{"formula": "zincblende gallium arsenide", "case": "W_i defect, charge +1, spin 1/2, about C3v symmetry, nucleus: As with 4 Ga at 2.37 to 2.46 Å, 5.11 Å from the atom with the most spin", "xc": "DD-PBE0 on HSE06 geometries", "C_Q(⁷⁵As) [MHz]": 45.9, "Voronoi spin population of the atom [electrons]": 0.035}